r²SCAN gives Mo3NH2 (space group P-6m2) a volumetric mass density of 9.26 g/cm3, an E_hull (compound itself excluded from the hull) of -22 meV/atom, a cohesive energy of 4.65 eV per atom and a DOS at EF of 0.30 per eV per atom.

r²SCAN+rVV10 gives Na2NbSe3 (space group P63/mcm) a volumetric mass density of 4.57 g/cm3, an E_hull (compound itself excluded from the hull) of 82 meV/atom and a cohesive energy of 3.95 eV per atom.

r²SCAN+rVV10 gives AlTiSe3 (space group Pnma, #62) a cell volume per atom of 24.1 Å3/atom.

r²SCAN+rVV10 predicts that NbVO4F2 (space group P1, #1) has a volumetric mass density of 4.06 g/cm3, an E_hull (compound itself excluded from the hull) of 16 meV/atom and a cohesive energy of 6.00 eV per atom.

r²SCAN+rVV10 gives BiSnGeO5 (space group P1) a calculated smallest valence-to-conduction band separation at the same k-point of 1.29 eV.

r²SCAN+rVV10 gives PtSnS2 (space group Pmn21, #31) a volumetric mass density of 8.16 g/cm3, an E_hull (compound itself excluded from the hull) of 42 meV/atom, a cohesive energy of 4.49 eV per atom and a DOS at EF of 0.03 per eV per atom.

r²SCAN+U predicts that NiMoO3 (space group Pnma, #62) has a magnetic moment of 0.00 Bohr magnetons per atom.

r²SCAN+rVV10 predicts that ScC3N5 (space group P1, #1) has a formation energy per atom of -0.51 eV per atom.